amorphous indium zinc oxide with an atomic In:Zn ratio of 5:1, O atom (bonded to 3 In and 1 Zn; 2.66 Å from the defect) at an O vacancy (charge +2; the missing O was bonded to 3 In; nearest metals In at 2.2 Å, In at 2.4 Å, In at 2.7 Å, Zn at 2.9 Å and In at 3.4 Å)
functional: r²SCAN
remark: such values missed their lab check; a learned potential made the glass
quadrupole coupling C_Q of ¹⁷O: -0.79 MHz
field-gradient asymmetry η: 0.29

amorphous gallium zinc oxide with an atomic Ga:Zn ratio of 1:5, O atom (bonded to 4 Zn; 2.74 Å from the defect) at interstitial H (charge -1; as H on metal; nearest metals Zn at 1.6 Å, Zn at 1.7 Å, Zn at 2.4 Å, Zn at 2.4 Å and Zn at 3.0 Å)
functional: HSE06 on r2SCAN geometries
remark: such values missed their lab check; a learned potential made the glass; usually not the lowest form at this charge
quadrupole coupling C_Q of ¹⁷O: -2.48 MHz